DFT results

bare TiN(100), reaction [C5H7O2]* + Ru(cymene)(chd) → [C5H7O2]Ru(cymene)* + chd (Ru(cymene)(chd) = (1,3-cyclohexadiene)(p-cymene)ruthenium) at a full inhibitor layer of acetylacetone (enol) (bound by Hacac → C5H7O2* + ½ H2; 3.4 per nm²), less one molecule per cell,, 1.78 nm² cell
functional: optB88-vdW//r²SCAN+rVV10
remark: not checked against measurements; a spectator ligand has slipped on or left its metal
energy of the separated products relative to the separated reactants: 2.11 eV

Cu2O(100) with 5.6 bridging OH per nm² (a model of copper's native oxide), carrying the product of O-H* + CoCp2 → O-Co(C5H5)* + CpH, reaction Co(C5H5)* + H2 → CoH(C5H5)* + H* (with that H on an atom that held the fragment), 1.43 nm² cell
functional: HSE06-D3(BJ)//r²SCAN+rVV10
remark: not checked against measurements; a bond of the adsorbed molecule is much longer than in the gas; a spin crossing wasn't calculated; the precursor's own reaction is doubtful
energy barrier with respect to the adsorbed state: 0.39 eV

clean Cu(111), reaction [C4H9S]* + AlHMe2 → Me* + [C4H9S]AlHMe (AlHMe2 = hydridodimethylaluminium) at a full inhibitor layer of butanethiol (bound by BuSH → C4H9S* + ½ H2; 6.1 per nm²), 1.48 nm² cell, gas at 10 Pa
functional: transition-state theory on r²SCAN+rVV10
remark: not checked against measurements; from a constrained structure, not a true saddle; the top may be a constrained point on the way into the layer; with estimated vibrations
Arrhenius E$_{a}$ of the reaction from the adsorbed state at 250 °C: 1.81 eV
log₁₀ of the Arrhenius prefactor for the surface reaction starting from the adsorbed state, in s⁻¹, at 250 °C: 12.7
common logarithm of the forward reaction rate coefficient (per second, from the adsorbed state) at 250 °C: -4.7
log10 γ (γ = reaction probability per collision) at 250 °C: -18.6

clean Ru(0001), reaction [C3H5O]* + Ru(tmm)(CO)3 → [C3H5O]Ru(tmm)(CO)2* + CO (Ru(tmm)(CO)3 = tricarbonyl(trimethylenemethane)ruthenium) at a full inhibitor layer of acetone (bound by acetone → C3H5O* + ½ H2; 4.4 per nm²), less one molecule per cell,, 1.57 nm² cell
functional: r²SCAN+rVV10
remark: not checked against measurements; a product has no bond to the surface, and might desorb
energy change of reaction from isolated reactants to adsorbed products: -0.27 eV
energy of the separated products relative to the separated reactants: 1.26 eV

hydroxylated wurtzite ZnO(0001), with 5.6 bridging OH per nm², reaction Hf(NMe2)4 → Hf(NMe2)3* + NMe2* (Hf(NMe2)4 = tetrakis(dimethylamido)hafnium) at a full inhibitor layer of aniline (bound by aniline + OH* → C6H6N* + H2O; 4.9 per nm²), less one molecule per cell,, 1.44 nm² cell
functional: HSE06-D3(BJ)//r²SCAN+rVV10
remark: not checked against measurements; from a constrained structure, not a true saddle; the polar slab has an unscreened field
apparent barrier (transition state vs. separated reactants): 3.43 eV
energy barrier with respect to the adsorbed state: 4.18 eV
change in transition-state energy on inhibition, inhibited minus uninhibited, most favourable site on each surface: 6.49 eV

amorphous HfO$_{2}$ with adsorbed O-MoH(C$_{5}$H$_{5}$)$_{2}$* (OH density 6.7 per nm²) from the reaction of molybdenocene dihydride with O-H* that releases H$_{2}$, H2 adsorbed, 1.19 nm² cell
functional: rev-vdW-DF2//r²SCAN+rVV10
remark: not checked against measurements; one patch of a glass that a learned potential made; the reference surface relaxed to a lower form
energy of molecular adsorption, with negative values meaning bound: -0.11 eV

4H-SiC(0001) surface with one OH group bonded to each topmost Si, reaction O-H* + Hf(OtBu)4 → O-Hf(OtBu)3* + tBuOH (Hf(OtBu)4 = tetrakis(tert-butoxo)hafnium), 1.80 nm² cell, gas at 10 Pa
functional: transition-state theory on ωB97M-V//r²SCAN+rVV10
remark: r2SCAN+rVV10 missed its lab check on sticking probabilities; on the hexagonally stacked one of this polytype's two terraces
Arrhenius E$_{a}$ of the reaction from the adsorbed state at 250 °C: 0.36 eV
common logarithm of the forward reaction rate coefficient (per second, from the adsorbed state) at 250 °C: 4.8
base-10 logarithm of the reverse rate coefficient in s⁻¹ at 250 °C: 2.8
log10 γ (γ = reaction probability per collision) at 250 °C: -6.2

amorphous Si2N2O with 1.7 NH2, 3.4 OH and 3.4 NH per nm², reaction O-H* + Mo(PhEt)2 → O-Mo(PhEt)(PhEt·H)* (Mo(PhEt)2 = bis(ethylbenzene)molybdenum), 1.18 nm² cell
functional: HSE06-D3(BJ)//r²SCAN+rVV10
remark: r2SCAN+rVV10 missed its lab check on barriers; a higher saddle may lie on the way; a lower path may exist; an unconfirmed saddle; its edge-sharing tetrahedra may be unusually reactive; one patch of a glass that a learned potential made; the slab has a lower form
energy barrier with respect to the adsorbed state: 1.68 eV
apparent barrier (transition state vs. separated reactants): 0.59 eV

bare W(110), WF6 adsorbed, 1.13 nm² cell
functional: r²SCAN+rVV10
remark: a lower, reacted state exists
energy of molecular adsorption, with negative values meaning bound: -2.19 eV

amorphous Si$_{3}$N$_{4}$ with 4.3×10¹⁴ cm⁻² NH$_{2}$ and 4.3×10¹⁴ cm⁻² NH, MoO2Cl2 adsorbed on a full inhibitor layer of octylphosphonic acid (bound by OctPO3H2 + NH2* → PC8H18O3* + NH3; 4.3 per nm²), 1.16 nm² cell, gas at 10 Pa
functional: transition-state theory on r²SCAN+rVV10
remark: not checked against measurements; one patch of a glass that a learned potential made; the slab has a lower form; with estimated vibrations
log10(θ) at adsorption-desorption equilibrium for the intact molecule, 400 °C, reactions ignored: -10.5

amorphous MoO$_{3}$ with 4.1 OH/nm² (model of the native oxide on Mo), reaction Ru(tmm)(CO)3 → Ru(tmm)(CO)2* + CO (Ru(tmm)(CO)3 = tricarbonyl(trimethylenemethane)ruthenium) at a full inhibitor layer of (dimethylamino)trimethylsilane (bound by SiMe3(NMe2) + H* → SiC3H9* + C2H7N; 2.7 per nm²), less one molecule per cell,, 1.46 nm² cell, gas at 10 Pa
functional: transition-state theory on HSE06-D3(BJ)//r²SCAN+rVV10
remark: not checked against measurements; a structure isn't fully relaxed; from a constrained structure, not a true saddle; one patch of a glass that a learned potential made; with estimated vibrations
log10 of net reaction events per site per second at 250 °C, disregarding competing reactions: -12.9
log10 of net reaction events per site per second at 350 °C, disregarding competing reactions: -10.7

amorphous WO$_{3}$ with 4.1 OH/nm² (model of the native oxide on W), MoO2Cl2 adsorbed on a full inhibitor layer of butylphosphonic acid (bound by BuPO3H2 + OH* → PC4H10O3* + H2O; 1.4 per nm²), less one molecule per cell,, 1.46 nm² cell
functional: transition-state theory on rev-vdW-DF2//r²SCAN+rVV10
remark: not checked against measurements; one patch of a glass that a learned potential made; with estimated vibrations
E$_{a}$(molecular desorption, 400 °C) in the Arrhenius rate law: 0.66 eV
log10(k$_{des}$/s⁻¹) for molecular desorption at 250 °C: 11.5
log10(k$_{des}$/s⁻¹) for molecular desorption at 400 °C: 12.9

non-crystalline SiO$_{2}$ with 4.1 surface OH groups per square nanometer, reaction O-H* + LaCp3 → O-La(C5H5)2* + CpH (LaCp3 = tris(cyclopentadienyl)lanthanum) at a full inhibitor layer of (dimethylamino)trimethylsilane (bound by SiMe3(NMe2) + H* → SiC3H9* + C2H7N; 2.8 per nm²), 1.45 nm² cell
functional: r²SCAN+rVV10
remark: not checked against measurements; one patch of a glass that a learned potential made; the slab has a lower form
energy of the separated products relative to the separated reactants: 0.67 eV

clean NiSi(010) facet (space group No. 62 in the Pnma setting, shortest lattice vector b), reaction HfCp(NMe2)3 → C11H22HfN3* + H* (by C-H scission; HfCp(NMe2)3 = (cyclopentadienyl)tris(dimethylamido)hafnium), 1.13 nm² cell, gas at 10 Pa
functional: transition-state theory on rev-vdW-DF2//r²SCAN+rVV10
remark: this method missed its lab check on sticking probabilities; assumes that the H is carried off; crowded by its periodic images; the slab has a lower form
log10 of net reaction events per site per second at 150 °C, disregarding competing reactions: -2.4
log10 of net reaction events per site per second at 250 °C, disregarding competing reactions: -1.2
log10 of net reaction events per site per second at 350 °C, disregarding competing reactions: -2.2
log10 of net reaction events per site per second at 450 °C, disregarding competing reactions: -2.8

Ge(100)-(2×1):H with one H per dimer atom, reaction Ge-H* + PH2(tBu) → Ge-tBu* + PH3 (PH2(tBu) = (tert-butyl)phosphine), 1.28 nm² cell
functional: rev-vdW-DF2//r²SCAN+rVV10
remark: r2SCAN+rVV10 missed its lab check on barriers; from a constrained structure, not a true saddle
energy barrier with respect to the adsorbed state: 1.91 eV
apparent barrier (transition state vs. separated reactants): 1.59 eV

bare cubic TaN(100), distorted, reaction Hf(NMe2)4 → Hf(NMe2)3* + NMe2* (Hf(NMe2)4 = tetrakis(dimethylamido)hafnium) at a full inhibitor layer of aniline (bound by aniline → C6H6N* + ½ H2; 3.9 per nm²), less one molecule per cell,, 1.54 nm² cell
functional: r²SCAN+rVV10
remark: not checked against measurements; a structure isn't fully relaxed; from a constrained structure, not a true saddle; its electronic state is in doubt; the ideal slab's distortion is peculiar to this cell; the true top may be higher
apparent barrier (transition state vs. separated reactants): 2.19 eV
energy barrier with respect to the adsorbed state: 3.39 eV
change in transition-state energy on inhibition, inhibited minus uninhibited, most favourable site on each surface: 5.52 eV

amorphous Ta2O5 with 4.7 OH per nm², MoCl5 adsorbed on a full inhibitor layer of ethanol (bound by EtOH + OH* → C2H5O* + H2O; 4.7 per nm²), less one molecule per cell,, 1.27 nm² cell, gas at 10 Pa
functional: transition-state theory on optB88-vdW//r²SCAN+rVV10
remark: not checked against measurements; it binds more strongly between the inhibitors; one patch of a glass that a learned potential made; rates may be too high at low temperature; the slab has a lower form; with estimated vibrations
log10(θ) at adsorption-desorption equilibrium for the intact molecule, 400 °C, reactions ignored: -3.6

clean Mo(110), dimethylbis(methylcyclopentadienyl)hafnium adsorbed, 1.12 nm² cell
functional: r²SCAN+rVV10
remark: the adsorbed molecule has a nearly broken bond
adsorption-induced change in cell dipole moment, positive with the positive end outward: 0.86 e Å
ΔΦ$_{ads}$: -1.45 eV
ZPE correction to E$_{ads}$: -0.25 eV
ΔS$_{ads}$^harm at 250 °C, 1 bar: -232 J/(mol K)

Si$_{0.5}$Ge$_{0.5}$(100)-2×1 surface with one hydrogen atom bonded to each end of every dimer, reaction Ge-H* + Ru(dmbd)(CO)3 → Ge-Ru(CO)3(dmbd·H)* (Ru(dmbd)(CO)3 = tricarbonyl(2,3-dimethylbutadiene)ruthenium), 1.22 nm² cell, gas at 10 Pa
functional: transition-state theory on rev-vdW-DF2//r²SCAN+rVV10
remark: this method missed its lab check on sticking probabilities; one random arrangement of the alloy; the product can fall back, so it assumes a further step that takes 1 s; the saddle may be that of another motion
log10 of net reaction events per site per second at 150 °C, disregarding competing reactions: -12.1
log10 of net reaction events per site per second at 250 °C, disregarding competing reactions: -11.6
log10 of net reaction events per site per second at 350 °C, disregarding competing reactions: -11.9
log10 of net reaction events per site per second at 450 °C, disregarding competing reactions: -12.2

(0001) facet of hexagonal La$_{2}$O$_{3}$ bearing 10.0 hydroxyl (OH) groups per square nanometer, reaction HfCl4 → HfCl3* + Cl* at a full inhibitor layer of butanethiol (bound by BuSH + OH* → C4H9S* + H2O; 5.8 per nm²), 1.20 nm² cell, gas at 10 Pa
functional: transition-state theory on optB88-vdW//r²SCAN+rVV10
remark: not checked against measurements; an unconfirmed saddle; the inhibitors move aside, over an unknown barrier; the slab has a lower form; the surface has many forms, and lower ones may exist; with estimated vibrations
common logarithm of the forward reaction rate coefficient (per second, from the adsorbed state) at 250 °C: -13.1

Si(100)-(2×1), with one Cl on each dimer atom, reaction Cl* + Si3H8 → H* + SiH(SiH3)2Cl, 1.18 nm² cell, gas at 10 Pa
functional: transition-state theory on optB88-vdW//r²SCAN+rVV10
remark: r2SCAN+rVV10 missed its lab check on sticking probabilities; with estimated vibrations
log10 of net reaction events per site per second at 150 °C, disregarding competing reactions: -14.6
log10 of net reaction events per site per second at 250 °C, disregarding competing reactions: -11.9
log10 of net reaction events per site per second at 350 °C, disregarding competing reactions: -10.1
log10 of net reaction events per site per second at 450 °C, disregarding competing reactions: -8.8

wurtzite CoO(0001) with 5.7 bridging OH per nm² (a model of cobalt's native oxide), bis(ethylcyclopentadienyl)ruthenium adsorbed on a full inhibitor layer of (dimethylamino)trimethylsilane (bound by SiMe3(NMe2) + H* → SiC3H9* + C2H7N; 2.8 per nm²), 1.40 nm² cell
functional: transition-state theory on r²SCAN+rVV10
remark: not checked against measurements; with estimated vibrations
log10(k$_{des}$/s⁻¹) for molecular desorption at 150 °C: 12.5

clean Pt(111), HfCl4 adsorbed on a full inhibitor layer of pyridine (bound by pyridine → C5H4N* + ½ H2; 4.2 per nm²), 1.67 nm² cell, gas at 10 Pa
functional: transition-state theory on optB88-vdW//r²SCAN+rVV10
remark: not checked against measurements; with estimated vibrations
log10(θ) at adsorption-desorption equilibrium for the intact molecule, 250 °C, reactions ignored: -7.8

non-crystalline Al$_{2}$O$_{3}$ with an areal fluorine density of 7.2 atoms nm⁻², HfCl4 adsorbed on a full inhibitor layer of (dimethylamino)trimethylsilane (bound by SiMe3(NMe2) → SiMe3(NMe2)*; 0.9 per nm²), 1.11 nm² cell
functional: transition-state theory on HSE06-D3(BJ)//r²SCAN+rVV10
remark: not checked against measurements; one patch of a glass that a learned potential made; the slab has a lower form; with estimated vibrations
E$_{a}$(molecular desorption, 250 °C) in the Arrhenius rate law: 1.43 eV
log10(k$_{des}$/s⁻¹) for molecular desorption at 150 °C: 0.5
log10(k$_{des}$/s⁻¹) for molecular desorption at 250 °C: 3.8
log10(k$_{des}$/s⁻¹) for molecular desorption at 350 °C: 6.0

clean (100) surface of TiC, reaction [C4H9S]* + Ru(tmm)(CO)3 → [C4H9S]Ru(tmm)(CO)2* + CO (Ru(tmm)(CO)3 = tricarbonyl(trimethylenemethane)ruthenium) at a full inhibitor layer of butanethiol (bound by BuSH → C4H9S* + H*; 2.5 per nm²), less one molecule per cell,, 1.21 nm² cell
functional: optB88-vdW//r²SCAN+rVV10
remark: not checked against measurements
apparent barrier (transition state vs. separated reactants): 0.13 eV
energy barrier with respect to the adsorbed state: 1.63 eV
energy change of reaction from isolated reactants to adsorbed products: -0.22 eV
energy of the separated products relative to the separated reactants: 0.52 eV